r2SCAN+rVV10 gives one H2 molecule in densified SiO2 glass (at the bottleneck of one simulation cell, within a ring of 6 Si and 6 O, centered 1.85 Å from the nearest atom of the unperturbed glass, shortest contact H···O 2.06 Å) (remark: not checked against measurements; the glass is a bond-switching model) a barrier to permeation (highest point of the easiest path through the glass, relative to the free gas) of 1.05 eV, a barrier to diffusion (highest point of the easiest path through the glass, relative to the lowest site) of 1.11 eV and a zero-point correction to the barrier to permeation of 0.18 eV.
PBE0-D3(BJ) on r2SCAN+rVV10 geometries gives one NO molecule in low-k organosilicate glass (SiCOH) with a 2:3 CH3:Si ratio (Si27C18O45H54 supercell) (at the limiting aperture of a single model cell, centered 1.71 Å from the closest atom of the undeformed glass, with a nearest contact of 2.52 Å from diffusant O to network H) (remark: not checked against measurements; the glass is a bond-switching model; the search can miss sites where the gas takes an electron or reacts; what the saddle joins is unconfirmed; the top is approximate, as no saddle converged) a barrier to permeation (highest point of the easiest path through the glass, relative to the free gas) of 0.12 eV and a barrier to diffusion (highest point of the easiest path through the glass, relative to the lowest site) of 0.35 eV.